Relaxed structures from a DFT study of Fe on Ge's site at the 30° Shockley partial in Ge (Fd-3m)

They can include metastable forms and reference structures, such as a clean host or a free molecule. Learned potentials proposed many of the starting structures, and made any amorphous part.

The defect in the dipole's cell (FeGe575, charge -2, net moment 4 μB), relaxed in r2SCAN:
576
Lattice="21.4749 -19.7064 0.976 20.3655 19.7064 -0.8394 0 0 16.0607" pbc="T T T"
Ge 12.504 6.938 -0.278
Ge 12.514 9.421 -0.326
Ge 28.771 10.25 -0.289
Ge 17.224 6.143 -0.155
Ge 26.494 6.961 -0.197
Ge 26.471 9.41 -0.202
Ge 14.853 10.236 -0.206
Ge 14.879 12.706 -0.185
Ge 17.281 3.685 -0.084
Ge 24.247 3.683 -0.081
Ge 24.188 6.137 -0.136
Ge 19.546 6.958 -0.129
Ge 19.525 9.416 -0.144
Ge 21.845 10.234 -0.144
Ge 21.853 12.693 -0.115
Ge 17.219 13.518 -0.12
Ge 24.168 13.514 -0.145
Ge 24.205 15.971 -0.077
Ge 21.945 2.859 -0.047
Ge 17.28 15.98 -0.044
Ge 19.619 16.808 -0.022
Ge 19.752 -0.417 0.093
Ge 15.2 0.404 0.082
Ge 22.052 0.403 0.068
Ge 19.893 -2.872 0.197
Ge 12.936 -0.431 0.163
Ge 12.972 -2.902 0.292
Ge 26.888 -2.863 0.276
Ge 29.333 -6.954 0.441
Ge 10.748 -6.304 0.457
Ge 10.742 -3.897 0.46
Ge 31.681 -3.659 0.514
Ge 8.411 -7.026 0.58
Ge 31.676 -6.131 0.572
Ge 6.142 -2.895 0.699
Ge 34.035 -2.856 0.895
Ge 6.201 -0.411 0.873
Ge 3.945 0.428 0.97
Ge 41.282 -0.425 1.1
Ge 38.994 0.413 1.154
Ge 4.227 2.886 1.192
Ge 34.234 -0.396 1.323
Ge 6.596 3.686 1.275
Ge 6.645 6.153 1.367
Ge 34.545 3.757 1.474
Ge 34.575 6.196 1.523
Ge 8.995 6.938 1.586
Ge 29.954 6.993 1.649
Ge 32.24 2.979 1.682
Ge 29.942 9.435 1.683
Ge 11.352 10.253 1.664
Ge 9.6 -0.653 1.796
Ge 11.435 2.809 1.76
Ge 13.754 3.669 1.844
Ge 27.712 3.68 1.828
Ge 13.711 6.134 1.757
Ge 27.663 6.138 1.792
Ge 16.04 6.957 1.837
Ge 16.029 9.422 1.815
Ge 25.312 10.228 1.815
Ge 25.313 12.678 1.842
Ge 18.46 2.861 1.948
Ge 25.414 2.863 1.931
Ge 20.771 3.679 1.949
Ge 20.712 6.136 1.888
Ge 23.025 6.955 1.872
Ge 23.001 9.409 1.859
Ge 18.358 10.237 1.861
Ge 18.375 12.699 1.89
Ge 20.701 13.518 1.904
Ge 30.039 -0.407 1.977
Ge 20.754 15.977 1.977
Ge 23.075 16.808 1.955
Ge 16.289 -0.421 2.142
Ge 23.232 -0.419 2.082
Ge 11.75 0.383 2.144
Ge 18.588 0.406 2.1
Ge 25.52 0.408 2.051
Ge 18.753 -16.82 2.176
Ge 21.076 -15.989 2.159
Ge 21.132 -13.53 2.238
Ge 21.071 -3.692 2.216
Ge 16.423 -2.878 2.231
Ge 23.382 -2.874 2.221
Ge 16.516 -12.694 2.295
Ge 23.459 -12.71 2.258
Ge 16.521 -10.244 2.326
Ge 23.479 -10.248 2.293
Ge 18.833 -9.423 2.288
Ge 25.808 -9.433 2.346
Ge 18.813 -6.968 2.28
Ge 25.8 -6.969 2.328
Ge 14.173 -6.169 2.346
Ge 21.126 -6.149 2.271
Ge 14.13 -3.715 2.296
Ge 28.086 -3.678 2.329
Ge 32.2 0.622 2.329
Ge 11.893 -9.468 2.447
Ge 28.128 -6.144 2.416
Ge 9.583 -3.01 2.434
Ge 30.409 -2.82 2.419
Ge 30.493 -10.284 2.519
Ge 11.881 -7.027 2.476
Ge 32.852 -6.976 2.603
Ge 7.255 -6.218 2.606
Ge 7.278 -3.779 2.652
Ge 35.195 -6.169 2.794
Ge 7.574 0.375 2.798
Ge 35.245 -3.701 2.877
Ge 37.61 -2.899 2.952
Ge 2.828 -0.426 2.969
Ge 0.543 0.416 3.025
Ge 37.882 -0.438 3.158
Ge 35.62 0.395 3.242
Ge 7.798 2.825 3.263
Ge 35.687 2.88 3.426
Ge 10.174 6.077 3.63
Ge 33.422 7.006 3.552
Ge 10.169 3.581 3.695
Ge 31.09 3.873 3.661
Ge 31.086 6.281 3.673
Ge 12.511 6.931 3.741
Ge 12.518 9.413 3.698
Ge 28.787 10.234 3.721
Ge 28.86 2.877 3.843
Ge 26.504 6.964 3.809
Ge 26.476 9.416 3.808
Ge 14.853 10.238 3.813
Ge 14.877 12.709 3.839
Ge 14.95 2.853 3.897
Ge 17.273 3.677 3.934
Ge 24.251 3.684 3.934
Ge 17.217 6.138 3.863
Ge 24.197 6.139 3.877
Ge 19.54 6.956 3.887
Ge 19.524 9.415 3.87
Ge 21.844 10.236 3.87
Ge 21.86 12.695 3.898
Ge 17.216 13.518 3.903
Ge 24.178 13.517 3.866
Ge 24.226 15.976 3.932
Ge 28.903 0.404 3.99
Ge 21.949 2.861 3.967
Ge 17.272 15.979 3.984
Ge 19.608 16.808 4.001
Ge 19.786 -0.415 4.103
Ge 26.634 -0.414 4.097
Ge 15.077 0.4 4.132
Ge 22.079 0.406 4.083
Ge 22.212 -16.818 4.158
Ge 17.624 -15.984 4.21
Ge 24.552 -15.989 4.184
Ge 17.597 -3.697 4.238
Ge 19.898 -2.871 4.213
Ge 12.769 -0.458 4.242
Ge 17.664 -13.527 4.282
Ge 24.616 -13.527 4.269
Ge 19.98 -12.704 4.257
Ge 26.956 -12.715 4.34
Ge 19.992 -10.245 4.292
Ge 15.364 -9.426 4.344
Ge 22.311 -9.427 4.298
Ge 15.346 -6.976 4.341
Ge 22.294 -6.968 4.288
Ge 17.651 -6.151 4.289
Ge 24.616 -6.153 4.32
Ge 24.562 -3.694 4.255
Ge 12.974 -2.905 4.315
Ge 26.877 -2.863 4.299
Ge 13.065 -10.27 4.423
Ge 26.985 -10.245 4.367
Ge 29.325 -9.431 4.497
Ge 29.336 -6.947 4.45
Ge 10.7 -6.176 4.481
Ge 10.685 -3.712 4.492
Ge 31.685 -3.599 4.492
Ge 8.407 -7.025 4.593
Ge 31.676 -6.094 4.557
Ge 6.185 -2.925 4.706
Ge 6.399 -0.459 4.82
Ge 34.077 -2.86 4.882
Ge 4.097 0.408 4.933
Ge 32.298 0.629 4.902
Ge 34.444 -0.422 5.231
Ge 41.228 -0.426 5.158
Ge 38.944 0.414 5.224
Ge 4.25 2.878 5.195
Ge 6.611 3.679 5.27
Ge 6.655 6.15 5.372
Ge 34.578 3.772 5.457
Ge 34.587 6.209 5.534
Ge 32.283 2.985 5.571
Ge 9.001 6.94 5.596
Ge 29.947 7.019 5.718
Ge 29.94 9.454 5.726
Ge 11.345 10.275 5.671
Ge 11.404 2.79 5.791
Ge 27.704 3.702 5.85
Ge 13.701 6.12 5.781
Ge 27.656 6.156 5.814
Ge 16.028 9.414 5.83
Ge 25.31 10.229 5.826
Ge 30.258 -0.364 5.922
Ge 13.737 3.649 5.868
Ge 20.715 6.138 5.901
Ge 16.033 6.949 5.854
Ge 23.027 6.956 5.884
Ge 23.001 9.41 5.873
Ge 18.359 10.231 5.876
Ge 18.381 12.693 5.903
Ge 25.307 12.676 5.861
Ge 20.707 13.517 5.916
Ge 18.464 2.863 5.961
Ge 25.412 2.868 5.95
Ge 20.774 3.681 5.963
Ge 20.764 15.976 5.986
Ge 23.088 16.809 5.962
Ge 16.326 -0.422 6.113
Ge 23.224 -0.417 6.121
Ge 18.615 0.409 6.091
Ge 25.512 0.412 6.1
Ge 18.748 -16.818 6.201
Ge 21.073 -15.985 6.182
Ge 21.07 -3.69 6.235
Ge 16.43 -2.878 6.239
Ge 23.381 -2.871 6.244
Ge 21.13 -13.525 6.258
Ge 16.526 -12.685 6.305
Ge 23.457 -12.701 6.277
Ge 16.526 -10.236 6.341
Ge 23.482 -10.239 6.31
Ge 18.837 -9.419 6.306
Ge 18.814 -6.964 6.3
Ge 25.81 -6.956 6.344
Ge 21.126 -6.146 6.29
Ge 14.138 -3.716 6.318
Ge 28.107 -3.654 6.345
Ge 11.577 0.357 6.268
Ge 11.895 -9.465 6.435
Ge 25.813 -9.422 6.363
Ge 11.887 -7.029 6.439
Ge 14.18 -6.169 6.355
Ge 28.143 -6.127 6.427
Ge 30.442 -2.796 6.421
Ge 30.494 -10.279 6.533
Ge 32.836 -6.943 6.611
Ge 7.248 -6.225 6.627
Ge 9.55 -2.999 6.583
Ge 7.255 -3.788 6.701
Ge 35.185 -6.159 6.814
Ge 35.227 -3.689 6.908
Ge 2.899 -0.423 6.927
Ge 7.389 0.413 6.924
Ge 37.588 -2.888 6.976
Ge 0.614 0.418 6.996
Ge 37.755 -0.417 7.217
Ge 9.528 -0.647 7.26
Ge 35.46 0.449 7.319
Ge 7.761 2.847 7.297
Ge 35.653 2.916 7.452
Ge 10.165 6.084 7.649
Ge 33.429 7.012 7.566
Ge 10.15 3.59 7.716
Ge 31.148 3.713 7.656
Ge 31.132 6.171 7.675
Ge 12.512 9.427 7.707
Ge 28.771 10.253 7.742
Ge 12.503 6.941 7.755
Ge 26.49 6.975 7.824
Ge 26.469 9.42 7.821
Ge 14.854 10.237 7.824
Ge 14.88 12.706 7.847
Ge 14.967 2.851 7.909
Ge 28.864 2.896 7.853
Ge 17.28 3.685 7.948
Ge 17.225 6.143 7.877
Ge 24.189 6.14 7.893
Ge 19.546 6.958 7.903
Ge 19.526 9.417 7.887
Ge 21.846 10.235 7.887
Ge 21.853 12.694 7.917
Ge 17.22 13.518 7.91
Ge 24.169 13.514 7.886
Ge 29.076 0.448 7.95
Ge 21.945 2.861 7.983
Ge 24.246 3.685 7.952
Ge 17.283 15.979 7.988
Ge 24.206 15.971 7.954
Ge 19.622 16.809 8.009
Ge 19.759 -0.415 8.132
Ge 26.77 -0.399 8.076
Ge 15.198 0.403 8.115
Ge 22.062 0.406 8.115
Ge 22.23 -16.817 8.167
Ge 17.611 -15.983 8.23
Ge 24.568 -15.989 8.189
Ge 19.898 -2.87 8.233
Ge 12.934 -0.432 8.195
Ge 17.66 -13.524 8.3
Ge 24.624 -13.526 8.277
Ge 19.978 -12.702 8.275
Ge 19.996 -10.242 8.308
Ge 22.316 -9.421 8.315
Ge 22.305 -6.961 8.303
Ge 17.644 -6.147 8.308
Ge 24.628 -6.141 8.336
Ge 17.593 -3.691 8.257
Ge 24.58 -3.68 8.27
Ge 12.972 -2.902 8.323
Ge 26.902 -2.853 8.319
Ge 26.964 -12.719 8.35
Ge 13.051 -10.247 8.439
Ge 26.989 -10.246 8.382
Ge 15.361 -9.428 8.361
Ge 15.337 -6.977 8.36
Ge 29.326 -9.425 8.511
Ge 29.332 -6.938 8.47
Ge 10.748 -6.302 8.487
Ge 10.742 -3.896 8.49
Ge 31.662 -3.573 8.532
Ge 8.411 -7.023 8.61
Ge 31.666 -6.073 8.578
Ge 6.143 -2.896 8.73
Ge 34.045 -2.834 8.911
Ge 6.2 -0.41 8.905
Ge 3.943 0.428 9.001
Ge 41.299 -0.425 9.129
Ge 39.016 0.417 9.184
Ge 4.228 2.887 9.223
Ge 34.291 -0.382 9.328
Ge 6.597 3.688 9.306
Ge 6.646 6.156 9.398
Ge 34.561 3.774 9.503
Ge 34.586 6.211 9.554
Ge 8.995 6.945 9.616
Ge 32.252 3.025 9.707
Ge 29.958 7.012 9.69
Ge 29.945 9.449 9.717
Ge 11.345 10.281 9.686
Ge 9.598 -0.653 9.827
Ge 11.435 2.808 9.79
Ge 13.711 6.135 9.787
Ge 27.66 6.175 9.815
Ge 16.029 9.423 9.846
Ge 25.314 10.228 9.846
Ge 13.754 3.669 9.875
Ge 27.702 3.732 9.857
Ge 20.714 6.136 9.919
Ge 16.04 6.959 9.868
Ge 23.027 6.955 9.904
Ge 23.003 9.41 9.89
Ge 18.358 10.238 9.891
Ge 18.374 12.7 9.922
Ge 25.314 12.677 9.873
Ge 20.701 13.519 9.935
Ge 18.462 2.862 9.978
Ge 25.424 2.87 9.957
Ge 20.774 3.68 9.981
Ge 20.753 15.978 10.009
Ge 23.076 16.807 9.987
Ge 23.29 -0.408 10.114
Ge 30.083 -0.345 10.066
Ge 18.589 0.407 10.132
Ge 25.603 0.417 10.095
Ge 18.76 -16.817 10.208
Ge 21.082 -15.986 10.191
Ge 21.086 -3.683 10.249
Ge 16.29 -0.421 10.174
Ge 11.747 0.382 10.175
Ge 21.136 -13.526 10.27
Ge 16.525 -12.683 10.325
Ge 23.463 -12.704 10.29
Ge 23.484 -10.241 10.325
Ge 18.839 -9.415 10.319
Ge 18.821 -6.96 10.311
Ge 21.135 -6.14 10.304
Ge 14.132 -3.712 10.327
Ge 16.424 -2.877 10.262
Ge 23.402 -2.863 10.262
Ge 32.269 0.662 10.275
Ge 16.528 -10.234 10.356
Ge 25.813 -9.423 10.378
Ge 25.81 -6.956 10.362
Ge 14.175 -6.166 10.378
Ge 28.106 -3.656 10.375
Ge 30.492 -10.273 10.55
Ge 11.897 -9.46 10.479
Ge 11.883 -7.022 10.507
Ge 28.138 -6.125 10.452
Ge 9.582 -3.01 10.465
Ge 30.42 -2.775 10.477
Ge 32.837 -6.933 10.627
Ge 7.256 -6.218 10.638
Ge 7.278 -3.78 10.684
Ge 35.191 -6.159 10.818
Ge 7.573 0.376 10.829
Ge 35.237 -3.693 10.907
Ge 37.607 -2.896 10.978
Ge 2.828 -0.426 11.004
Ge 0.543 0.416 11.062
Ge 37.901 -0.438 11.183
Ge 35.646 0.396 11.267
Ge 7.798 2.825 11.294
Ge 35.689 2.878 11.456
Ge 33.43 7.014 11.584
Ge 10.169 3.583 11.724
Ge 31.095 3.886 11.699
Ge 10.174 6.08 11.659
Ge 31.098 6.289 11.707
Ge 12.514 9.424 11.719
Ge 28.851 2.932 11.848
Ge 12.509 6.939 11.766
Ge 26.506 6.967 11.847
Ge 26.478 9.416 11.842
Ge 14.851 10.244 11.841
Ge 28.789 10.234 11.757
Ge 14.951 2.853 11.926
Ge 17.218 6.138 11.892
Ge 24.2 6.138 11.907
Ge 19.541 6.955 11.918
Ge 19.525 9.415 11.901
Ge 21.845 10.235 11.901
Ge 14.87 12.716 11.868
Ge 21.86 12.694 11.929
Ge 17.211 13.52 11.933
Ge 24.179 13.514 11.898
Ge 21.956 2.862 11.996
Ge 17.274 3.678 11.964
Ge 24.259 3.683 11.966
Ge 17.265 15.981 12.014
Ge 24.226 15.974 11.964
Ge 19.603 16.808 12.032
Ge 19.8 -0.413 12.126
Ge 22.099 0.407 12.104
Ge 29.053 0.509 12.136
Ge 22.213 -16.817 12.191
Ge 17.624 -15.983 12.24
Ge 24.553 -15.987 12.216
Ge 19.903 -2.868 12.242
Ge 26.762 -0.37 12.155
Ge 15.075 0.4 12.162
Ge 17.667 -13.525 12.313
Ge 24.617 -13.525 12.3
Ge 19.983 -12.7 12.288
Ge 19.996 -10.24 12.322
Ge 22.317 -9.419 12.33
Ge 22.307 -6.957 12.32
Ge 17.654 -6.148 12.32
Ge 17.6 -3.695 12.268
Ge 24.601 -3.671 12.294
Ge 12.973 -2.905 12.345
Ge 12.767 -0.458 12.272
Ge 26.957 -12.711 12.371
Ge 26.988 -10.239 12.399
Ge 15.369 -9.421 12.375
Ge 15.349 -6.972 12.372
Ge 24.631 -6.135 12.355
Ge 26.925 -2.829 12.358
Ge 13.071 -10.263 12.454
Ge 29.326 -9.42 12.529
Ge 29.341 -6.933 12.488
Ge 10.7 -6.175 12.513
Ge 10.684 -3.712 12.523
Ge 8.408 -7.025 12.627
Ge 31.672 -6.057 12.596
Ge 31.662 -3.548 12.588
Ge 6.185 -2.925 12.737
Ge 32.244 0.548 12.786
Ge 34.074 -2.85 12.911
Ge 6.397 -0.459 12.851
Ge 4.095 0.408 12.966
Ge 34.423 -0.409 13.23
Ge 41.22 -0.425 13.195
Ge 4.249 2.877 13.227
Ge 38.932 0.412 13.263
Ge 6.61 3.678 13.301
Ge 6.655 6.149 13.402
Ge 34.552 3.747 13.482
Ge 32.266 2.9 13.58
Ge 34.577 6.189 13.564
Ge 9 6.941 13.625
Ge 11.346 10.273 13.698
Ge 11.404 2.791 13.82
Ge 13.7 6.123 13.806
Ge 29.952 7.008 13.755
Ge 29.943 9.446 13.76
Ge 13.737 3.651 13.895
Ge 27.712 3.702 13.888
Ge 20.716 6.136 13.93
Ge 27.659 6.152 13.852
Ge 16.032 6.95 13.883
Ge 23.029 6.954 13.914
Ge 16.026 9.417 13.858
Ge 23.001 9.407 13.903
Ge 18.357 10.232 13.905
Ge 25.312 10.224 13.862
Ge 18.378 12.694 13.932
Ge 25.308 12.672 13.894
Ge 20.705 13.517 13.945
Fe 30.352 -0.366 13.99
Ge 18.466 2.862 13.989
Ge 25.419 2.864 13.982
Ge 20.777 3.68 13.991
Ge 20.761 15.976 14.015
Ge 23.086 16.808 13.992
Ge 16.327 -0.422 14.138
Ge 23.238 -0.415 14.141
Ge 18.617 0.408 14.112
Ge 25.532 0.406 14.125
Ge 18.743 -16.82 14.232
Ge 21.069 -15.986 14.213
Ge 21.13 -13.526 14.288
Ge 16.518 -12.696 14.335
Ge 23.456 -12.701 14.308
Ge 23.484 -10.238 14.34
Ge 18.834 -9.422 14.336
Ge 18.813 -6.967 14.33
Ge 21.127 -6.147 14.32
Ge 14.137 -3.716 14.348
Ge 21.074 -3.69 14.263
Ge 16.429 -2.878 14.268
Ge 23.385 -2.87 14.271
Ge 11.577 0.357 14.298
Ge 16.522 -10.244 14.371
Ge 25.816 -9.418 14.395
Ge 25.821 -6.949 14.376
Ge 14.179 -6.17 14.385
Ge 28.178 -3.626 14.394
Ge 11.895 -9.467 14.466
Ge 11.887 -7.03 14.47
Ge 28.152 -6.107 14.467
Ge 30.493 -10.279 14.562
Ge 32.833 -6.947 14.638
Ge 9.55 -2.999 14.614
Ge 30.508 -2.7 14.581
Ge 7.248 -6.225 14.659
Ge 7.255 -3.788 14.732
Ge 35.179 -6.156 14.847
Ge 35.219 -3.685 14.937
Ge 37.579 -2.889 15.007
Ge 2.895 -0.424 14.959
Ge 0.608 0.416 15.03
Ge 7.39 0.413 14.954
Ge 9.529 -0.647 15.29
Ge 37.716 -0.417 15.251
Ge 7.761 2.847 15.327
Ge 35.404 0.441 15.351
Ge 35.637 2.906 15.48
Ge 33.418 6.993 15.595
Ge 10.15 3.59 15.746
Ge 31.133 3.646 15.673
Ge 10.165 6.083 15.678
Ge 31.129 6.121 15.704
Ge 29.031 0.334 15.88
Ge 28.851 2.81 15.877
Ge 14.966 2.853 15.937
Ge 26.724 -0.408 16.143
Ge 22.227 -16.819 16.197
Ge 24.565 -15.991 16.22
Ge 17.598 -15.99 16.26
Ge 17.653 -13.531 16.33
Ge 24.622 -13.529 16.307
Ge 19.972 -12.708 16.305
Ge 19.991 -10.249 16.338
Ge 22.311 -9.427 16.344
Ge 22.299 -6.969 16.333
Ge 17.64 -6.152 16.336
Ge 17.589 -3.695 16.285
Ge 24.573 -3.692 16.297
Ge 26.962 -12.724 16.38
Ge 26.987 -10.252 16.411
Ge 15.356 -9.437 16.39
Ge 15.334 -6.984 16.389
Ge 24.62 -6.151 16.363
Ge 13.045 -10.262 16.468
Ge 29.322 -9.436 16.543
